Formula	Symmetry	Functional	Remark	Result
CrNi23Sn8	Amm2	DFT-r2SCAN	-	maximum on-site magnetic moment 2.98 μB; saturation magnetization 0.00 T; magnitude of the spin polarisation P at the Fermi energy 0.00 %; energy advantage of parallel spin alignment over the best alternative arrangement -9 meV per magnetic atom
CrTa16Mo7O48	P-1	r2SCAN+U	the magnetic order is undecided	maximum on-site magnetic moment 3.08 μB; saturation magnetization 0.08 T; energy advantage of parallel spin alignment over the best alternative arrangement -4 meV per magnetic atom
alpha-cobalt(II) pyrophosphate	P2_1/c	r2SCAN+U	-	maximum on-site magnetic moment 2.65 μB; saturation magnetization 0.00 T; energy advantage of parallel spin alignment over the best alternative arrangement -3 meV per magnetic atom
Ta4FeSi3	I4/mcm	DFT-r2SCAN	-	maximum on-site magnetic moment 2.39 μB; saturation magnetization 0.00 T; magnitude of the spin polarisation P at the Fermi energy 0.00 %; energy advantage of parallel spin alignment over the best alternative arrangement -7 meV per magnetic atom
AgRu(SO4)2	C2/m	DFT-r2SCAN	-	maximum on-site magnetic moment 0.62 μB; saturation magnetization 0.00 T; energy advantage of parallel spin alignment over the best alternative arrangement -16 meV per magnetic atom
Zr3Fe5Co3Al	R3m	DFT-r2SCAN	-	maximum on-site magnetic moment 2.55 μB; saturation magnetization 0.91 T; magnitude of the spin polarisation P at the Fermi energy 23 %; energy advantage of parallel spin alignment over the best alternative arrangement 25 meV per magnetic atom
MoCo2Zn	Fm-3m	DFT-r2SCAN	-	maximum on-site magnetic moment 1.15 μB; saturation magnetization 0.48 T; magnitude of the spin polarisation P at the Fermi energy 74 %; energy advantage of parallel spin alignment over the best alternative arrangement 10 meV per magnetic atom
sodium ferrate	Fd-3m	r2SCAN+U	-	maximum on-site magnetic moment 1.37 μB; saturation magnetization 0.00 T; energy advantage of parallel spin alignment over the best alternative arrangement -31 meV per magnetic atom